According to PBE0-D3(BJ), gaseous Fe(mmp)3 (mmp: 1-methoxy-2-methyl-2-propoxo) has a min. d(Fe-O) (central atom–ligand) of 1.832 Å, a maximum Fe-O distance between the central atom and its ligands of 2.756 Å, an intrinsic atomic orbital charge on the central Fe of 1.73 e and a net Bader charge on the Fe center of 1.87 e.
According to ωB97X-D3(BJ), gaseous FeO(OH)⁻ (quintet, anion of: hydroxooxoiron) has a shortest Fe–O bond length (central atom to ligand) of 1.677 Å, a maximum Fe–O distance (central atom to ligand) of 1.908 Å and an oxygen–iron–oxygen angle of 179 degrees.